lithium scandium antimonide (Li3ScSb2) (P-3m1) by r2SCAN meta-GGA -> energy of formation -0.85 eV/atom
chromium aluminum boride (Cr4AlB4) (Immm) by r2SCAN meta-GGA -> density 5.80 g/cm³, energy above competing phases -11 meV/atom, cohesive energy 5.12 eV/atom, states at Fermi level 0.32 per eV per atom
Ba3BiO (Pm-3m) by r2SCAN meta-GGA -> density 6.54 g/cm³, energy above competing phases 46 meV/atom, cohesive energy 3.95 eV/atom, states at Fermi level 0.55 per eV per atom
thallium lanthanum selenide (TlLaSe2) (P6_3/mmc) by DD-r2SCANH with spin-orbit coupling -> calculated band gap 2.53 eV
SrGaAsO (R3m) by an independent-particle absorption spectrum (r2SCAN, shifted to HSE06's gap) (remark: by direct transitions alone, 0.10 eV above the indirect gap) -> photon energy at which absorption reaches 1 per μm 2.04 eV
Zr-W-Tc compound ZrWTc2 (Fm-3m) by r2SCAN meta-GGA -> net moment 0.00 μB/atom
Na3Ca2SbO6 (C2/m) by r2SCAN meta-GGA -> electronic permittivity by r2SCAN 3.11
actinium thorium nitride (AcTh2N3) (Immm) by GGA-PBEsol -> net moment 0.00 μB/atom